| formula | symmetry | case | functional | remark | result |
|---|---|---|---|---|---|
| monoclinic hafnium(IV) oxide | P2_1/c | H-N pair (H_i–N_i), net spin 0 μB at charge +2 and 1 μB at charge +1, in a metastable form at charge +1 | HSE06 | one charge is never the lowest (negative U) | mass-weighted displacement ΔQ between the charge states (+2/+1) 2.59 amu^½ Å; largest displacement of an atom between the charge states (+2/+1) 0.18 Å |
| 4H-carborundum | - | F-vacancy pair (F_C–V_Si), on the hexagonal site of Si and the quasi-cubic site of C, net spin 2 μB at charge +1 and 1 μB at charge 0, in a metastable form at charge 0 | HISS | - | mass-weighted displacement ΔQ between the charge states (+1/0) 0.89 amu^½ Å; largest displacement of an atom between the charge states (+1/0) 0.07 Å |
| alpha-gallium mononitride | - | Rh atom occupying a Ga lattice site (Rh_Ga), net spin 2 μB at charge 0 and 3 μB at charge -1 | r2SCAN | - | mass-weighted displacement ΔQ between the charge states (0/-1) 1.52 amu^½ Å; largest displacement of an atom between the charge states (0/-1) 0.20 Å |
| c-elemental silicon | - | Zr at an interstitial site (Zr_i), net spin 3 μB at charge +1 and 2 μB at charge 0 | r2SCAN | the spin is unsure | mass-weighted displacement ΔQ between the charge states (+1/0) 0.71 amu^½ Å; largest displacement of an atom between the charge states (+1/0) 0.04 Å |
| α-quartz silicon(IV) oxide | - | oxygen–silicon divacancy (V_O–V_Si), net spin 0 μB at charge +2 and 1 μB at charge +1, in a metastable form at charge +1 | DD-r2SCAN | one charge is never the lowest (negative U) | mass-weighted displacement ΔQ between the charge states (+2/+1) 3.44 amu^½ Å; largest displacement of an atom between the charge states (+2/+1) 0.49 Å |
| diamond (carbon) | - | substitutional As (As_C), net spin 0 μB at charge +1 and 1 μB at charge 0 | HSE06 | - | mass-weighted displacement ΔQ between the charge states (+1/0) 0.65 amu^½ Å; largest displacement of an atom between the charge states (+1/0) 0.07 Å |
| zinc-blende SiGe | - | Fe atom occupying a Si lattice site (Fe_Si), an ordered alloy, net spin 4 μB at charge 0 and 5 μB at charge -1 | r2SCAN | the spin is unsure; depends on the cell's size | mass-weighted displacement ΔQ between the charge states (0/-1) 0.80 amu^½ Å; largest displacement of an atom between the charge states (0/-1) 0.03 Å |
| rutile (titanium(IV) oxide) | - | Ag atom occupying a Ti lattice site (Ag_Ti), net spin 1 μB at charge -2 and 0 μB at charge -3 | HSE06 | depends on the cell's size | mass-weighted displacement ΔQ between the charge states (-2/-3) 1.89 amu^½ Å; largest displacement of an atom between the charge states (-2/-3) 0.17 Å |